Task: estimate the HISS result for Sb on Si's site next to interstitial N in diamond cubic Si (Fd-3m) (net spin 0 μB at charge +2 and 1 μB at charge +1) (remark: other motions may carry the capture; such barriers missed their lab check, and real ones can be far lower).
Answer: Marcus capture barrier (electron capture at charge +2) 1.48 eV

Task: estimate the a collision-limit estimate on ωB97M-V//PBE0-D3(BJ) with Lindemann falloff result for the gas-phase reaction Mo(C6H6)(CO)3 → Mo(C6H6)(CO)2 + CO (remark: not checked against measurements).
Answer: log10 of an upper bound on the rate constant in s⁻¹ (300 °C, in 100 Pa of N2) 0.0